Task: estimate the r2SCAN+rVV10 result for one Li atom on free-standing graphene with a four-atom vacancy (one C plus its three nearest neighbours removed) whose 6 rim atoms each carry one H (relaxed adsorption geometry) (remark: this method missed its lab check).
Answer: distance from the sheet's mid-plane 1.41 Å

Q: What does LDA + Landauer transport give for the CsCl-type RuAl Σ3 (111)[1-10] symmetric tilt boundary with Mn replacing Al (solute coverage of 3.24 nm⁻²) (remark: the same calculation in r2SCAN missed its lab check on pure metals' clean boundaries; the solute hardly binds there; the solute's site lies off the boundary plane; what a magnetic solute adds depends strongly on the functional; may not be converged)?
A: The specific resistance of one spin channel alone (spin up) is 3.44 fΩ m² and the specific resistance of one spin channel alone (spin down) is 3.05 fΩ m².

Q: What does r2SCAN-D4//rev-vdW-DF2 give for solid Ga(tBu)3 (molecular crystal (hypothetical), prototype: Al analogue, space group: P21/c, f.u. per primitive cell: 8, disorder: approximated by an ordered model) (remark: the same calculation in rev-vdW-DF2 missed its lab check on differences between like compounds)?
A: The static sublimation energy (no vibrations) is 82.7 kJ/mol, the sublimation enthalpy at 298 K (estimated as the static energy minus 2RT) is 77.8 kJ/mol and the D4 dispersion part of the static sublimation energy is 55.6 kJ/mol.

Q: What does ωB97M-V//ωB97X-D3(BJ) give for the gas-phase reaction Si(CH3)3(N(CH3)2) + cyclo[NHSiH2NHSiH2] → Si(CH3)3(cyclo[NSiH2NHSiH2]) + HN(CH3)2 (second reactant: a molecular model of a silazane ring of two Si; surface modeled: silicon nitride) (remark: not checked against measurements; a structure keeps a stray imaginary mode)?
A: The reaction enthalpy at 298 K is -26.9 kJ/mol, the Gibbs energy of reaction at 100 °C and 1 bar is -31.6 kJ/mol, the Gibbs energy of reaction at 200 °C and 1 bar is -32.3 kJ/mol, the Gibbs energy of reaction at 300 °C and 1 bar is -32.8 kJ/mol and the Gibbs energy of reaction at 400 °C and 1 bar is -33.3 kJ/mol.